First-principles data

r2SCAN meta-GGA run on Na₄AuPu₃S₈ (C2/m, no. 12) finished: spin polarisation of the current = -8 %
r2SCAN meta-GGA run on Ag₄BiF₈ (R3̄m, no. 166) finished: spin polarisation of the current = -100 %
r2SCAN+rVV10 run on ZrCl (P3̄m1, no. 164) finished: spin polarisation of the current = 53 %
r2SCAN+rVV10 run on Rb4CrNp3S8 (R-3m) finished: spin polarisation of the current = 100 %
r2SCAN meta-GGA run on Ba₆H₈S (R3̄, no. 148) finished: spin polarisation of the current = 100 %
r2SCAN+U run on CsCr2TiO8 (C2/m) finished: spin polarisation of the current = 100 %
r2SCAN+U run on KV4O10 (Cmcm) finished: spin polarisation of the current = 100 %
r2SCAN+U+rVV10 run on KMn₅Br₁₂ (C2/m, no. 12) finished: spin polarisation of the current = 100 %